[DFT (LDA)] L11 NiCu (space group R-3m): density of states within about 0.4 eV of the Fermi level = 1.134 states/eV per atom
[DFT-PBE] trigonal B₂NP (space group P3m1, No. 156): bulk modulus = 214 GPa
[revPBE] Cd3S2Se (space group P3m1): computed band gap = 0.77 eV
[r2SCAN+rVV10] monoclinic Bi₂Sb₂SeTe₅ (space group Cm, No. 8), point defect V_{Bi}× (site 2 of 2), 30-atom cell (remark: doubtful: the moment doesn't fit the electron count, so bands are partly filled on this k-mesh): net spin moment of the cell = 1.617 μB, largest spin moment on one atom = 0.223 μB
[LAK] hexagonal BaFe₂Al₉ (space group P6/mmm, No. 191), point defect Mn_{Fe}, 1 in 4: density of states within about 0.4 eV of the Fermi level = 0.346 states/eV per atom, spin polarisation near the Fermi level = -41.13 %, net spin moment of the cell = 4.64 μB, largest spin moment on one atom = 2.599 μB
[DFT-PBE] hexagonal yttrium oxide (space group P-3m1, No. 164), point defect As_{O} (6-fold site), under +1% of biaxial strain in the (0001) plane, 1 in 18: substitution energy = 6.53 eV
[PET-OMAD-S (machine-learned potential)] GeAlAsSe (space group P4/mmm), (110) surface, 5.5 Å film: surface energy = 0.25 J/m²
[rev-vdW-DF2] monoclinic HfPtS₂Te₂ (space group Pm, No. 6), point defect P_{S} (next to 1 Hf and 2 Pt), 1 in 8: substitution energy = 1.10 eV
[PBE+D3(BJ)] 2H-tantalum disulfide, nanosheet, 2 layers: cleavage energy = 0.58 J/m²
[DFT-PBEsol] monoclinic Ga₄P₂AsSb(010) surface (space group Cm, No. 8), 6.0 Å film: electron affinity = 4.95 eV
[DFT-PBE] Ba2YTi3O8 (space group P4/mmm), neutral O vacancy (site 3 of 3), 28-atom cell: density of states within about 0.4 eV of the Fermi level = 0.341 states/eV per atom
[DFT-r2SCAN] monoclinic In₃PAsSb(010) surface (space group Cm, No. 8), 4.4 Å film: ionization energy = 5.29 eV
[DFT-PBEsol] NaCl-type sodium iodide(110) surface, 9.0 Å film: electron affinity = 2.42 eV; vs lab value: NaI (Fm-3m): electron affinity 1.5 eV
[PET-OMat-S (machine-learned potential)] TaNbC2 (space group P4/mmm), Hf substituting for Nb, 1 in 8: substitution energy = -1.15 eV
[r2SCAN+D3(BJ)-ATM] chalcopyrite CdGeAs2 (space group I-42d), (110) surface, 4.2 Å film: electron affinity = 4.37 eV
[DFT-PBEsol] monoclinic YCN(010) surface (space group C2/m, No. 12), 5.6 Å film: electron affinity = 2.38 eV